monoclinic Ge₅Te₆ (C2/m, no. 12), (110) surface plane, t_film = 5.8 Å / PBEsol (remark: doubtful: the cells may differ in a second way, such as a distortion that only some of them made, so their differences needn't come from the stated change) / vacuum work function 4.62 eV
tetragonal TaPd₂ (I4/mmm, no. 139), (001) surface plane, t_film = 4.2 Å / r2SCAN+SOC / vacuum work function 4.97 eV
cubic tantalum dihydride (Fm3̄m, no. 225), (111) surface plane, t_film = 20.8 Å / r²SCAN / vacuum work function 4.01 eV
orthorhombic Ca₂YAu₂AgIn₃ (Amm2, no. 38), (010) surface plane, t_film = 20.3 Å / r2SCAN+SOC / vacuum work function 3.16 eV
hexagonal Cr₄GeC₂As (P6̄m2, no. 187), (112̄0) surface plane, t_film = 5.9 Å / HSE06 (remark: doubtful) / vacuum work function 4.54 eV
TiV₆Mo₅, thin (010)-oriented layer, slab thickness ca. 13 Å, Miller indices {110} referred to the underlying cubic lattice / PBEsol / vacuum work function 4.77 eV
Pd2Cu3Ga8 (Cmmm), (010) surface, 12.3 Å film / r²SCAN (remark: doubtful) / vacuum work function 4.44 eV
SrIr4Ga2Ge4, (001) film, about 9 Å thick (on the ordered crystal's own axes) / r²SCAN / vacuum work function 4.93 eV
tetragonal Ir₄Rh (I4/m, no. 87), (110) surface plane, t_film = 8.5 Å / PBEsol / vacuum work function 5.22 eV
rhombohedral Sc₄PtAu₂Zn (R3̄m, no. 166), (112̄0) surface plane, t_film = 7.0 Å / r²SCAN / vacuum work function 3.67 eV
orthorhombic Ni₅Si (Cmmm, no. 65), (010) surface plane, t_film = 20.4 Å / r²SCAN (remark: doubtful) / vacuum work function 4.86 eV
tetragonal Nb₂VSi₂ (P4/mbm, no. 127), (101) surface plane, t_film = 12.4 Å / BEEF-vdW / vacuum work function 4.18 eV